otavite (cadmium carbonate) (R-3c, #167); PBE0@PBE; calculated band gap: 5.47 eV
cubic Ag2NaSb (Fm-3m, #225); PBEsol+SOC; calculated band gap: 0.00 eV
zinc-blende boron nitride, [110] axis strained uniaxially by -1.2%; GW (G0W0 from PBE); calculated band gap: 5.95 eV; vs experiment: unstrained BN (zincblende, F-43m): band gap = 6.4 eV (300 K, indirect)
tetragonal IrZrSi3 (I4mm, #107); DFT-PBEsol; calculated band gap: 0.00 eV
diamond cubic Si (Fd-3m), at 4.5 GPa; DFT-HSE06; calculated band gap: 1.10 eV; vs experiment: Si (Fd-3m) at ambient pressure: band gap = 1.1 eV (bulk)
B2 CuY; DFT-PBE; calculated band gap: 0.00 eV; vs experiment: band gap = 0 eV (B2 (CsCl type), a metal, no gap)
antifluorite sodium selenide, [001] axis strained uniaxially by +3%; GW (G0W0 from PBE); calculated band gap: 3.55 eV
Ti2VCN2 (I4mm); r2SCAN+SOC; calculated band gap: 0.00 eV
tetragonal Hf2TiZrN4 (I-4m2, #119); DFT-PBEsol; calculated band gap: 0.00 eV
NbSiC2 (R3m); DFT-r2SCAN; calculated band gap: 0.00 eV
ε-hafnium dihydride, (001) plane strained biaxially by -0.8%; DFT-PBEsol; calculated band gap: 0.00 eV
cubic potassium telluride (Fm-3m, #225); PBE0; calculated band gap: 3.70 eV
trigonal Mg2SrN2 (P-3m1, #164), [11-20] axis strained uniaxially by +0.8%; HSE06@PBE; calculated band gap: 2.94 eV
rhombohedral lithium nitrate (R-3c, #167); HSE06@PBE; calculated band gap: 5.23 eV
CaBa3 (Pm-3m); DFT (LDA); calculated band gap: 0.00 eV
CdAg2S2 (P-3m1); DFT-PBEsol; calculated band gap: 0.00 eV